When splitting of Al(CH2CHCH2)I2* into AlI2* + CH2CHCH2* on the mixed aluminum/cobalt-terminated CoAl(110) surface is calculated with harmonic transition-state theory on r²SCAN+rVV10//rev-vdW-DF2 (remark: the same calculation in rev-vdW-DF2 missed its lab check on barriers; a bond is so stretched that an adsorbate may be little more than its pieces; only an estimate, as no saddle converged; the slab's lower magnetic state isn't used), the log10 of the backward rate constant in s⁻¹ (300 °C, per site at unit coverages) is 2.0.

When the surface step Al(Me-amd)Cl2* → AlCl2* + Me-amd* on the Al/Ir-terminated IrAl(110) surface (Me-amd: N,N'-dimethylacetamidinate) is calculated with harmonic transition-state theory on rev-vdW-DF2 (remark: this method missed its lab check on barriers; a lower minimum than the products' lies just after the saddle), the log10 of the backward rate constant in s⁻¹ (300 °C, per site at unit coverages) is 12.0.

We ran harmonic transition-state theory on rev-vdW-DF2 on the elementary step SiCl2* + * → SiCl* + Cl* on Mo(321) (remark: this method missed its lab check on barriers; no saddle, as the path falls straight to the products; a reactant or product has no intact minimum; further bonds break past the saddle) and found that its log10 of the backward rate constant in s⁻¹ (300 °C, per site at unit coverages) is 2.6.

When the elementary step OOH* + * → O2* + H* on Rh(111) is calculated with harmonic transition-state theory on optB88-vdW//rev-vdW-DF2 (remark: the same calculation in rev-vdW-DF2 missed its lab check on barriers; the barrier may be far too high, as the path may not begin at the reactant's lowest pose; only an estimate, as no saddle converged), the log10 of the backward rate constant in s⁻¹ (300 °C, per site at unit coverages) is 6.4.

We ran harmonic transition-state theory on rev-vdW-DF2 on the dissociation of adsorbed Ru(acac)3 into adsorbed Ru(CH3C(O)CHC(CH2)O)(acac)2 and adsorbed H on Ru(0001) (acac: acetylacetonate) (remark: this method missed its lab check on barriers; close to its periodic image, so may depend on the cell's size) and found that its log10 of the backward rate constant in s⁻¹ (300 °C, per site at unit coverages) is -4.2.

When the reaction Al(CH3CH(CH2)CH3)2(Me-amd)* → Al(CH3CH(CH2)CH3)2* + Me-amd* on Al-terminated RuAl(100) (Me-amd: N,N'-dimethylacetamidinate) is calculated with harmonic transition-state theory on RPBE//rev-vdW-DF2 (remark: no saddle was found on the path), the log10 of the backward rate constant in s⁻¹ (300 °C, per site at unit coverages) is 6.8 and the log10 of the reaction probability per collision from the gas (300 °C) is -11.1.

We ran harmonic transition-state theory on rev-vdW-DF2 on the reaction CH2OH* → HCHO* + H* on Si-terminated C49-TiSi2(021) (axes a < c < b) (remark: this method missed its lab check on barriers; the surface itself rearranges) and found that its log10 of the backward rate constant in s⁻¹ (300 °C, per site at unit coverages) is 3.9.

When the reaction W((CH3)3CN)2* + O* → W(CH3C(CH2)(CH3)N)((CH3)3CN)* + OH* on W(110) is calculated with harmonic transition-state theory on RPBE//rev-vdW-DF2 (remark: a ligand is bound by another atom than usual), the log10 of the backward rate constant in s⁻¹ (300 °C, per site at unit coverages) is 5.6.

We ran harmonic transition-state theory on RPBE//rev-vdW-DF2 on MoCl2* → MoCl* + Cl* on the Si-terminated (10-11) surface of hexagonal MoSi2 (remark: the barrier may be too low, as DFT didn't follow the whole path; the barrier may be far too high, as the path may not begin at the reactant's lowest pose; the path may not begin at the reactant's pose) and found that its log10 of the backward rate constant in s⁻¹ (300 °C, per site at unit coverages) is 5.6.

When the dissociation of adsorbed Mo(NH2) into adsorbed Mo(NH) and H on Mo/N-terminated β-Mo2N(001) is calculated with harmonic transition-state theory on optB88-vdW//rev-vdW-DF2 (remark: the same calculation in rev-vdW-DF2 missed its lab check on barriers; the program warned about an electronic state), the log10 of the backward rate constant in s⁻¹ (300 °C, per site at unit coverages) is 2.3.

When AlI3_ad → AlI2_ad + I_ad on Al-terminated γ-TiAl (110) is calculated with harmonic transition-state theory on rev-vdW-DF2 (remark: this method missed its lab check on barriers; it probably has a faster way to split; no saddle was found on the path; a reactant or product has no intact minimum), the log10 of the backward rate constant in s⁻¹ (300 °C, per site at unit coverages) is 12.6.

We ran harmonic transition-state theory on r²SCAN+rVV10//rev-vdW-DF2 on the reaction Ta(CH2)(CH3)* → Ta(CH3)* + CH2* on Si-terminated TaSi2(10-12) (remark: the same calculation in rev-vdW-DF2 missed its lab check on barriers; the surface itself rearranges) and found that its log10 of the backward rate constant in s⁻¹ (300 °C, per site at unit coverages) is 3.8.

When BBB(ads) → B2(ads) + B(ads) on NiAl(110) with mixed Al/Ni termination is calculated with harmonic transition-state theory on RPBE//rev-vdW-DF2 (remark: the surface itself rearranges; the saddle has no imaginary mode on a rigid slab), the log10 of the backward rate constant in s⁻¹ (300 °C, per site at unit coverages) is 4.2.

When the reaction Al(CH3CH(CH2)CH3)(hfac)* → Al(CH3CH(CH2)CH3)* + hfac* on Al-terminated θ-CuAl2(001) (hfac: hexafluoroacetylacetonate) is calculated with harmonic transition-state theory on RPBE//rev-vdW-DF2 (remark: the surface itself rearranges; the barrier may be too low, as DFT didn't follow the whole path), the log10 of the backward rate constant in s⁻¹ (300 °C, per site at unit coverages) is 6.2.

When the reaction Hacac* → acac* + H* on Si-terminated CoSi2(111) (Hacac: acetylacetone (enol), acac: acetylacetonate) is calculated with harmonic transition-state theory on RPBE//rev-vdW-DF2, the log10 of the backward rate constant in s⁻¹ (300 °C, per site at unit coverages) is 4.9 and the log10 of the reaction probability per collision from the gas (300 °C) is -11.2.

When Cl loss from SiCl3N(C(CH3)(NCH3))(CH3)* to give SiCl2N(C(CH3)(NCH3))(CH3)* + Cl* on the Co/Si-terminated (100) facet of CoSi is calculated with harmonic transition-state theory on RPBE//rev-vdW-DF2 (remark: DFT didn't follow the whole path), the log10 of the backward rate constant in s⁻¹ (300 °C, per site at unit coverages) is -5.2 and the log10 of the reaction probability per collision from the gas (300 °C) is -16.6.